Computed values

When O9 Ta3 Y1 (Pmc21) is calculated with DFT-r2SCAN, the density is 7.52 g/cm³, the energy above the convex hull of competing phases is 22 meV per atom and the cohesive energy per atom is 7.38 eV per atom.

We ran DFT-r2SCAN on Si31 Ti1 (I-43m) and found that its density is 2.33 g/cm³, its energy above the convex hull of competing phases is 117 meV per atom and its cohesive energy per atom is 4.60 eV per atom.

When Ru1 Si31 (I-43m) is calculated with DFT-r2SCAN, the density is 2.51 g/cm³, the energy above the convex hull of competing phases is 83 meV per atom and the cohesive energy per atom is 4.69 eV per atom.